Relaxed structures from a DFT study of interstitial H at the Ga core of the Lomer edge dislocation in GaP (F-43m)

They can include metastable forms and reference structures, such as a clean host or a free molecule. Learned potentials proposed many of the starting structures, and made any amorphous part.

The defect in the dipole's cell (Ga280HP280, charge -1), relaxed in r2SCAN:
561
Lattice="19.1433 -19.3605 -1.9294 19.1434 19.3605 1.9258 0 0 15.4207" pbc="T T T"
Ga 19.152 -17.296 -0.002
P 21.167 -15.914 -0.002
P 17.361 -15.849 -0.001
Ga 19.65 -11.757 0
Ga 23.476 -11.794 0.004
Ga 15.901 -11.661 -0.001
Ga 12.141 -11.501 -0.001
P 21.585 -10.375 0.001
P 25.468 -10.44 0.008
P 14.071 -10.251 -0.001
P 17.813 -10.326 0
P 10.204 -10.244 -0.001
Ga 8.294 -6.402 -0.001
Ga 12.12 -6.403 -0.001
Ga 15.877 -6.303 0
Ga 19.605 -6.22 -0.001
Ga 23.461 -6.202 0
Ga 27.387 -6.137 -0.001
Ga 31.315 -6.14 -0.003
P 10.207 -5.149 -0.001
P 6.461 -5.007 -0.003
P 13.96 -5.017 0
P 17.673 -4.845 0.001
P 21.48 -4.825 -0.001
P 25.368 -4.772 -0.001
P 33.335 -4.774 -0.003
P 29.352 -4.68 -0.002
Ga 11.446 -1.171 -0.01
Ga 9.012 -1.149 -0.015
Ga 5.3 -0.786 0.004
Ga 15.169 -0.842 0.032
Ga 1.445 -0.711 0.002
Ga 18.983 -0.718 -0.001
Ga 22.858 -0.668 0
Ga 35.85 -0.666 -0.003
Ga 26.788 -0.579 -0.002
Ga 31.915 -0.578 -0.003
P 18.775 -18.642 1.926
Ga 17.583 -14.494 1.926
Ga 21.386 -14.547 1.926
P 23.396 -13.198 1.926
P 19.54 -13.125 1.926
P 15.831 -12.986 1.926
Ga 10.205 -8.954 1.927
Ga 14.064 -8.959 1.927
Ga 17.822 -8.988 1.928
Ga 21.6 -8.988 1.929
Ga 25.476 -9.017 1.933
P 8.271 -7.692 1.927
P 12.138 -7.693 1.927
P 15.945 -7.618 1.927
P 19.692 -7.586 1.928
P 23.53 -7.603 1.93
P 27.415 -7.575 1.926
Ga 10.208 -3.864 1.923
Ga 6.583 -3.693 1.922
Ga 13.846 -3.71 1.928
Ga 17.499 -3.503 1.939
Ga 21.305 -3.448 1.926
Ga 25.243 -3.37 1.927
Ga 33.461 -3.371 1.925
Ga 29.352 -3.239 1.924
P 8.458 -2.4 1.913
P 11.97 -2.42 1.923
P 4.907 -2.122 1.93
P 19.306 -2.067 1.928
P 23.164 -2.032 1.927
P 35.542 -2.031 1.925
P 27.166 -1.925 1.926
P 31.538 -1.926 1.925
Ga 7.839 1.841 1.923
Ga 12.611 1.814 1.912
Ga 3.864 2.017 1.927
Ga 16.557 2.006 1.922
Ga 20.406 2.062 1.925
Ga 24.17 2.128 1.925
Ga 34.529 2.128 1.925
Ga 27.699 2.57 1.926
Ga 30.999 2.57 1.925
P 10.198 2.978 1.911
P 5.968 3.335 1.929
P 14.45 3.33 1.927
P 18.39 3.444 1.926
P 22.194 3.512 1.926
P 25.759 3.777 1.925
P 32.939 3.776 1.925
P 29.349 4.12 1.925
Ga 8.236 7.447 1.947
Ga 12.14 7.4 1.92
Ga 16.068 7.555 1.926
Ga 19.9 7.602 1.926
Ga 23.65 7.7 1.926
Ga 27.411 7.86 1.926
P 10.202 8.874 1.927
P 14.062 8.89 1.924
P 17.961 8.98 1.927
P 21.738 9.036 1.926
P 25.481 9.11 1.926
Ga 19.957 13.146 1.926
Ga 23.686 13.066 1.925
Ga 16.095 13.153 1.926
P 18.078 14.535 1.926
P 21.893 14.528 1.926
P 15.54 -2.161 1.954
Ga 10.203 4.443 3.849
Ga 19.158 -17.295 3.853
P 21.174 -15.914 3.853
P 17.365 -15.85 3.853
Ga 19.656 -11.76 3.853
Ga 23.488 -11.803 3.852
Ga 15.903 -11.662 3.854
Ga 12.141 -11.502 3.854
P 25.487 -10.459 3.852
P 21.594 -10.382 3.852
P 14.072 -10.253 3.854
P 17.817 -10.329 3.853
P 10.204 -10.245 3.854
Ga 8.293 -6.4 3.854
Ga 12.116 -6.403 3.854
Ga 15.873 -6.304 3.855
Ga 19.606 -6.223 3.858
Ga 23.457 -6.196 3.853
Ga 27.388 -6.136 3.853
Ga 31.315 -6.139 3.852
P 10.205 -5.144 3.852
P 6.461 -5.005 3.851
P 13.956 -5.018 3.855
P 17.673 -4.851 3.864
P 21.477 -4.822 3.854
P 25.367 -4.771 3.854
P 33.336 -4.773 3.852
P 29.352 -4.678 3.852
Ga 8.999 -1.175 3.851
Ga 11.422 -1.183 3.852
Ga 5.315 -0.782 3.855
Ga 15.109 -0.795 3.856
Ga 1.455 -0.709 3.856
Ga 18.962 -0.713 3.853
Ga 22.848 -0.665 3.854
Ga 35.855 -0.664 3.852
Ga 26.783 -0.578 3.853
Ga 31.918 -0.577 3.853
P 7.419 0.523 3.853
P 13.002 0.513 3.855
P 3.508 0.671 3.856
P 16.909 0.666 3.854
P 20.783 0.716 3.854
P 24.659 0.802 3.853
P 34.042 0.802 3.852
P 28.231 1.294 3.853
P 30.467 1.293 3.852
Ga 6.142 4.72 3.856
Ga 14.269 4.713 3.854
Ga 18.169 4.811 3.853
Ga 21.971 4.867 3.853
Ga 25.658 5.097 3.853
Ga 33.038 5.096 3.852
Ga 29.348 5.365 3.852
P 8.24 5.969 3.853
P 12.165 5.959 3.852
P 16.156 6.158 3.854
P 20.013 6.236 3.854
P 23.722 6.376 3.853
P 27.417 6.578 3.853
P 31.279 6.577 3.852
Ga 10.207 10.32 3.855
Ga 14.069 10.324 3.853
Ga 17.954 10.369 3.854
Ga 21.734 10.377 3.853
Ga 25.489 10.404 3.853
P 16.018 11.746 3.853
P 23.611 11.749 3.852
P 12.142 11.783 3.855
P 19.863 11.777 3.854
Ga 18.257 15.912 3.855
Ga 22.082 15.884 3.855
P 20.259 17.299 3.855
P 18.775 -18.642 5.78
Ga 17.583 -14.494 5.781
Ga 21.386 -14.547 5.78
P 23.396 -13.198 5.779
P 19.54 -13.125 5.78
P 15.831 -12.986 5.781
Ga 10.203 -8.954 5.781
Ga 14.062 -8.959 5.781
Ga 17.822 -8.989 5.78
Ga 21.603 -8.993 5.778
Ga 25.477 -9.017 5.772
P 8.271 -7.69 5.782
P 12.136 -7.693 5.781
P 15.944 -7.62 5.781
P 19.696 -7.594 5.78
P 23.531 -7.604 5.776
P 27.416 -7.575 5.779
Ga 10.206 -3.868 5.782
Ga 6.577 -3.701 5.782
Ga 13.84 -3.71 5.782
Ga 17.479 -3.483 5.781
Ga 21.299 -3.447 5.781
Ga 25.24 -3.369 5.781
Ga 33.462 -3.37 5.78
Ga 29.351 -3.239 5.781
P 8.452 -2.412 5.782
P 11.966 -2.419 5.782
P 4.912 -2.12 5.783
P 15.507 -2.131 5.781
P 19.295 -2.062 5.781
P 23.157 -2.031 5.781
P 35.544 -2.03 5.779
P 27.163 -1.924 5.78
P 31.539 -1.925 5.78
Ga 7.851 1.837 5.782
Ga 12.565 1.831 5.782
Ga 3.875 2.019 5.783
Ga 16.54 2.014 5.781
Ga 20.399 2.063 5.781
Ga 24.167 2.129 5.781
Ga 34.531 2.129 5.779
Ga 27.699 2.571 5.781
Ga 30.998 2.57 5.779
P 10.203 2.981 5.782
P 5.981 3.335 5.782
P 14.432 3.33 5.782
P 18.381 3.444 5.782
P 22.19 3.511 5.781
P 25.758 3.777 5.781
P 32.94 3.775 5.78
P 29.349 4.12 5.78
Ga 8.264 7.411 5.782
Ga 12.144 7.406 5.782
Ga 16.067 7.553 5.782
Ga 19.9 7.602 5.781
Ga 23.649 7.7 5.781
Ga 27.411 7.859 5.78
P 10.206 8.872 5.782
P 14.065 8.892 5.782
P 17.961 8.979 5.781
P 21.738 9.036 5.781
P 25.481 9.11 5.781
Ga 19.958 13.146 5.782
Ga 23.687 13.067 5.779
Ga 16.095 13.152 5.782
P 18.078 14.535 5.782
P 21.894 14.527 5.782
Ga 19.152 -17.296 7.708
P 21.167 -15.914 7.707
P 17.361 -15.849 7.708
Ga 19.65 -11.758 7.706
Ga 23.476 -11.796 7.701
Ga 15.901 -11.662 7.708
Ga 12.14 -11.501 7.709
P 21.586 -10.377 7.706
P 25.468 -10.44 7.697
P 14.07 -10.252 7.708
P 17.812 -10.327 7.708
P 10.203 -10.244 7.709
Ga 8.293 -6.4 7.71
Ga 12.116 -6.403 7.709
Ga 15.874 -6.304 7.707
Ga 19.607 -6.225 7.703
Ga 23.46 -6.202 7.705
Ga 27.387 -6.138 7.706
Ga 31.314 -6.14 7.708
P 10.205 -5.145 7.712
P 6.461 -5.005 7.713
P 13.956 -5.019 7.708
P 17.674 -4.852 7.698
P 21.479 -4.825 7.706
P 25.367 -4.772 7.707
P 33.335 -4.774 7.707
P 29.352 -4.68 7.708
Ga 8.999 -1.175 7.712
Ga 11.422 -1.183 7.713
Ga 5.315 -0.782 7.71
Ga 15.109 -0.795 7.707
Ga 1.455 -0.709 7.71
Ga 18.962 -0.713 7.709
Ga 22.848 -0.666 7.708
Ga 35.855 -0.664 7.707
Ga 26.783 -0.578 7.707
Ga 31.917 -0.577 7.707
P 7.419 0.523 7.711
P 13.002 0.513 7.708
P 3.508 0.671 7.71
P 16.909 0.666 7.707
P 20.783 0.717 7.708
P 24.659 0.802 7.708
P 34.042 0.801 7.707
P 28.231 1.294 7.708
P 30.467 1.294 7.707
Ga 10.203 4.443 7.715
Ga 6.141 4.72 7.709
Ga 14.269 4.714 7.709
Ga 18.169 4.811 7.709
Ga 21.97 4.867 7.708
Ga 25.658 5.097 7.708
Ga 33.038 5.097 7.707
Ga 29.348 5.365 7.708
P 8.24 5.969 7.711
P 12.165 5.959 7.712
P 16.156 6.158 7.71
P 20.013 6.236 7.708
P 23.722 6.376 7.708
P 27.417 6.578 7.708
P 31.278 6.577 7.707
Ga 10.207 10.32 7.709
Ga 14.069 10.324 7.711
Ga 17.954 10.369 7.709
Ga 21.735 10.378 7.708
Ga 25.489 10.404 7.708
P 16.018 11.746 7.71
P 12.142 11.783 7.709
P 19.863 11.777 7.708
P 23.612 11.751 7.708
Ga 18.259 15.912 7.709
Ga 22.085 15.886 7.709
P 20.262 17.301 7.709
P 18.765 -18.644 9.634
Ga 17.574 -14.494 9.636
Ga 21.367 -14.545 9.634
P 23.37 -13.185 9.63
P 19.528 -13.12 9.634
P 15.825 -12.984 9.636
Ga 10.204 -8.954 9.637
Ga 14.064 -8.959 9.636
Ga 17.822 -8.988 9.635
Ga 21.599 -8.99 9.634
Ga 25.476 -9.019 9.632
P 8.271 -7.692 9.637
P 12.138 -7.693 9.637
P 15.945 -7.618 9.636
P 19.692 -7.587 9.634
P 23.53 -7.605 9.634
P 27.413 -7.574 9.635
Ga 10.208 -3.865 9.641
Ga 6.582 -3.694 9.642
Ga 13.846 -3.71 9.635
Ga 17.5 -3.503 9.622
Ga 21.306 -3.45 9.634
Ga 25.243 -3.371 9.635
Ga 33.461 -3.371 9.634
Ga 29.351 -3.24 9.634
P 8.458 -2.401 9.65
P 11.97 -2.42 9.641
P 15.54 -2.162 9.609
P 4.907 -2.123 9.635
P 19.307 -2.069 9.633
P 23.164 -2.033 9.634
P 35.542 -2.031 9.633
P 27.166 -1.926 9.634
P 31.538 -1.926 9.634
Ga 7.839 1.841 9.641
Ga 3.864 2.017 9.638
Ga 16.557 2.006 9.64
Ga 20.406 2.062 9.637
Ga 24.17 2.128 9.636
Ga 34.529 2.128 9.634
Ga 27.699 2.57 9.636
Ga 30.999 2.57 9.634
P 5.968 3.335 9.635
P 14.45 3.33 9.636
P 18.39 3.444 9.637
P 22.194 3.512 9.636
P 25.759 3.777 9.635
P 32.939 3.776 9.634
P 29.349 4.12 9.635
Ga 8.237 7.447 9.617
Ga 12.14 7.4 9.643
Ga 16.068 7.554 9.637
Ga 19.901 7.603 9.635
Ga 23.65 7.7 9.635
Ga 27.41 7.86 9.635
P 10.202 8.874 9.637
P 14.062 8.89 9.64
P 17.961 8.98 9.636
P 21.739 9.037 9.635
P 25.481 9.111 9.635
Ga 19.957 13.146 9.636
Ga 23.687 13.066 9.637
Ga 16.095 13.153 9.637
P 18.078 14.535 9.636
P 21.894 14.527 9.635
Ga 12.611 1.814 9.651
P 10.198 2.977 9.652
Ga 15.169 -0.842 11.53
P 13.115 0.442 11.529
Ga 10.102 4.531 11.501
P 8.179 6.023 11.54
Ga 19.126 -17.297 11.563
P 21.12 -15.906 11.563
P 17.343 -15.848 11.564
Ga 19.649 -11.758 11.564
Ga 23.475 -11.797 11.563
Ga 15.901 -11.661 11.564
Ga 12.14 -11.501 11.564
P 21.585 -10.376 11.563
P 25.47 -10.447 11.563
P 14.07 -10.251 11.564
P 17.812 -10.326 11.564
P 10.204 -10.245 11.565
Ga 8.294 -6.402 11.565
Ga 12.12 -6.403 11.564
Ga 15.877 -6.303 11.563
Ga 19.605 -6.221 11.563
Ga 23.46 -6.202 11.563
Ga 27.386 -6.137 11.563
Ga 31.314 -6.14 11.562
P 10.207 -5.149 11.565
P 6.461 -5.007 11.567
P 13.96 -5.017 11.564
P 17.673 -4.845 11.561
P 21.48 -4.825 11.563
P 25.367 -4.772 11.563
P 33.335 -4.774 11.562
P 29.351 -4.679 11.563
Ga 11.446 -1.172 11.574
Ga 9.012 -1.149 11.578
Ga 5.3 -0.786 11.561
Ga 1.445 -0.711 11.564
Ga 18.983 -0.718 11.562
Ga 22.858 -0.668 11.562
Ga 35.85 -0.666 11.561
Ga 26.787 -0.579 11.563
Ga 31.915 -0.578 11.562
P 7.388 0.518 11.564
P 3.49 0.668 11.564
P 16.943 0.653 11.56
P 20.802 0.712 11.562
P 24.668 0.8 11.562
P 34.037 0.8 11.561
P 28.232 1.294 11.564
P 30.468 1.294 11.562
Ga 6.099 4.729 11.554
Ga 14.28 4.7 11.567
Ga 18.175 4.809 11.565
Ga 21.975 4.866 11.564
Ga 25.659 5.097 11.563
Ga 33.034 5.097 11.562
Ga 29.347 5.366 11.562
P 12.15 5.943 11.575
P 16.158 6.159 11.563
P 20.016 6.238 11.563
P 23.724 6.377 11.563
P 27.417 6.579 11.563
P 31.276 6.579 11.562
Ga 10.203 10.321 11.563
Ga 14.068 10.324 11.566
Ga 17.953 10.369 11.564
Ga 21.733 10.376 11.564
Ga 25.489 10.403 11.563
P 16.018 11.746 11.565
P 23.611 11.749 11.564
P 12.14 11.782 11.565
P 19.863 11.777 11.564
Ga 18.257 15.912 11.563
Ga 22.082 15.884 11.562
P 20.259 17.299 11.562
P 18.765 -18.644 13.492
Ga 17.574 -14.494 13.492
Ga 21.367 -14.545 13.493
P 23.37 -13.184 13.496
P 19.528 -13.12 13.493
P 15.825 -12.984 13.492
Ga 10.205 -8.954 13.492
Ga 14.065 -8.958 13.492
Ga 17.822 -8.988 13.492
Ga 21.6 -8.989 13.492
Ga 25.476 -9.019 13.493
P 8.271 -7.692 13.493
P 12.139 -7.693 13.492
P 15.946 -7.617 13.492
P 19.693 -7.587 13.492
P 23.53 -7.605 13.492
P 27.413 -7.574 13.491
Ga 10.211 -3.87 13.492
Ga 6.581 -3.693 13.492
Ga 13.854 -3.709 13.492
Ga 17.492 -3.492 13.491
Ga 21.307 -3.45 13.491
Ga 25.243 -3.371 13.491
Ga 33.461 -3.371 13.49
Ga 29.352 -3.24 13.491
P 8.462 -2.407 13.492
P 11.974 -2.428 13.492
P 4.907 -2.121 13.493
P 15.533 -2.144 13.492
P 19.309 -2.069 13.491
P 23.166 -2.033 13.491
P 35.541 -2.031 13.489
P 27.167 -1.926 13.491
P 31.538 -1.926 13.49
Ga 12.919 1.687 13.492
Ga 7.637 1.864 13.493
Ga 3.797 2.021 13.493
Ga 16.628 2.004 13.491
Ga 20.438 2.059 13.491
Ga 24.184 2.126 13.491
Ga 34.518 2.127 13.49
H 10.898 2.359 13.492
Ga 27.703 2.571 13.491
Ga 30.996 2.57 13.489
P 9.692 3.24 13.492
P 14.584 3.335 13.492
P 5.841 3.367 13.493
P 18.442 3.446 13.492
P 22.216 3.512 13.491
P 25.766 3.779 13.491
P 32.933 3.777 13.49
P 29.35 4.122 13.49
Ga 8.243 7.439 13.492
Ga 12.133 7.405 13.492
Ga 16.065 7.553 13.492
Ga 19.899 7.602 13.491
Ga 23.649 7.7 13.491
Ga 27.41 7.86 13.491
P 10.199 8.876 13.492
P 14.06 8.889 13.492
P 17.959 8.979 13.492
P 21.737 9.036 13.491
P 25.48 9.11 13.491
Ga 19.957 13.146 13.491
Ga 23.686 13.066 13.492
Ga 16.095 13.153 13.492
P 18.078 14.536 13.491
P 21.893 14.527 13.491
P 7.388 0.518 15.421
P 3.49 0.668 15.423
P 16.943 0.653 15.422
P 20.802 0.712 15.421
P 24.668 0.8 15.42
P 34.037 0.8 15.419
P 28.232 1.294 15.419
P 30.468 1.294 15.417
Ga 6.099 4.729 15.432
Ga 14.28 4.7 15.416
Ga 18.175 4.809 15.418
Ga 21.974 4.866 15.418
Ga 25.659 5.097 15.419
Ga 33.034 5.097 15.418
Ga 29.347 5.366 15.418
P 12.15 5.943 15.409
P 8.178 6.023 15.445
P 16.158 6.159 15.421
P 20.016 6.238 15.42
P 23.723 6.377 15.419
P 27.417 6.579 15.419
P 31.277 6.579 15.418
Ga 10.203 10.322 15.421
Ga 14.068 10.324 15.419
Ga 17.953 10.369 15.419
Ga 21.733 10.376 15.419
Ga 25.489 10.403 15.419
P 16.018 11.746 15.419
P 23.611 11.749 15.418
P 12.14 11.783 15.42
P 19.863 11.777 15.419
Ga 18.257 15.912 15.419
Ga 22.082 15.885 15.419
P 20.259 17.299 15.419
P 13.115 0.442 15.455
Ga 10.102 4.531 15.483
